Computed values

When BaAu2B2 [I4/mmm] is calculated with MS2, the theoretical bandgap is 0.00 eV. When ordered Cd0.25Zn0.75Te [P-4m2] (+1.6% equibiaxial strain in (001), other strain components zero) is calculated with PBEsol+U, the theoretical bandgap is 1.07 eV. We ran HSE on RbAu3S2 [P-3m1] (on the lattice of RbAu3Se2) and found that its theoretical bandgap is 2.96 eV. We ran rev-vdW-DF2 on Sn2Ge3SeTe4 [R3m] (-2.4% equibiaxial strain in (11-20), other strain components zero) and found that its theoretical bandgap is 0.27 eV.